Simulation summary

* NaAgHgSiSeTe3 [P1]: LDA electron effective mass m* 0.10 m_0
* Cs3Ag2Cl [P4/mmm]: TASK electron effective mass m* 0.49 m_0
* In3BP4 [P-4m2]: vdW-DF (remark: doubtful) electron effective mass m* 0.27 m_0
* BaSrCa2Ge2 [Pmn2_1]: PBEsol (remark: doubtful: the gap is so narrow that the bands may be inverted) electron effective mass m* 0.18 m_0
* CdIn2TeSSe2 [P1]: r²SCAN+D3(BJ) electron effective mass m* 0.15 m_0
* Ra4As3PH4 [R3m]: PBEsol electron effective mass m* 0.45 m_0
* CsRbAu2Te2Se4 [C2]: PBEsol electron effective mass m* 0.26 m_0
* FrLiS [Cmcm]: r2SCAN electron effective mass m* 0.32 m_0
* ScIn3AlN5 [R3m]: r²SCAN+D3(BJ) electron effective mass m* 0.16 m_0
* Li2InAlSe4 [I-4]: PBEsol electron effective mass m* 0.25 m_0
* CsRbNa2Ti2O6 [Amm2]: PBEsol electron effective mass m* 1.53 m_0
* Mg3NBi [Pm-3m]: MVS electron effective mass m* 0.23 m_0
* AgHg2BSe4 [I-4]: HSE06 electron effective mass m* 0.07 m_0
* Zn3AsClI2 [Pm]: LDA electron effective mass m* 0.18 m_0
* Pb5Sn2S5Se2 [R3m]: r2SCAN (remark: doubtful: the gap is so narrow that the bands may be inverted) electron effective mass m* 0.13 m_0
* SnHg6S3Te4 [Cm]: PBEsol (remark: doubtful: the gap is so narrow that the bands may be inverted) electron effective mass m* 0.36 m_0